In experiments on SrSe (Fm-3m), the band gap is 3.81 eV (NaCl type, single crystal, 2 K, indirect, X conduction band to Gamma valence band). With HSE06, we obtain for rock-salt SrSe (space group Fm-3m) a theoretical band-gap energy of 3.50 eV. As measured, Mg0.5Zn0.5O (alloy) has a band gap of 4.5 eV (film). Calculations on MgZnO2 (space group P3m1, No. 156) with PBE yield a theoretical band-gap energy of 1.79 eV.